Calculated properties

The (010) surface of BiZrO4 [P-1] was studied in DFT-r2SCAN, where its surface energy equals 0.81 J/m².
LiY₃Te₄ [#166] was studied in r2SCAN+rVV10, where its B0 equals 48 GPa.